DFT results

CrCo5Al4 [#123], (110) surface plane, 8.0 Å thick film
functional: DFT (r2SCAN)
calculated Eg: 0.0 eV

Pb4SnSSe4 [#12], (010) surface plane, 6.4 Å thick film
functional: HISS
calculated Eg: 0.0 eV

KAgInCl6 [#5], (100) surface plane, 10.4 Å thick film
functional: hybrid DFT (HSE06)
calculated Eg: 0.0 eV

Ca6Cu6AsP3Sb2 [#174]
functional: hybrid DFT (HSE06)
calculated Eg: 0.3 eV